Simulation summary

| Formula | Symmetry | Case | Method | Result | experimental value |
|---|---|---|---|---|---|
| Ca2SnZrO6 | Fm-3m | on the lattice of Pb2SnZrO6 | HSE06@PBE | calculated smallest valence-to-conduction band gap at the same k-point 5.126 eV | - |
| YAlO₃ | I4/mcm | - | PBE0@PBE | calculated smallest valence-to-conduction band gap at the same k-point 6.294 eV | - |
| YSc₂InN₄ | R3m | - | PBE | cell length a 3.312 Å; unit-cell parameter c 31.97 Å; theoretical density 5.735 g/cm³; average nearest-neighbour interatomic distance 2.308 Å | - |
| In₄AlN₅ | I4/mmm | - | PBEsol | atomic volume 11.8 Å^3/atom | - |
| Bi₂S₃ | R-3m | - | PBE+D3(BJ) | calculated smallest valence-to-conduction band gap at the same k-point 0.565 eV | Bi2S3 (Pnma): smallest direct gap 1.7 eV (electrodeposited film) |
| Mn₅Fe₅B₄Si₂ | Cm | -2% isotropic strain within the (001) plane | PBEsol | atomic volume 9.3 Å^3/atom | - |
| PdZnP₄ | Pc | - | PBE | conduction-band effective mass 0.29 mₑ | - |
| CaVCl₅ | C2/c | - | PBEsol | max. atomic spin moment m_s 1.649 μ_B | - |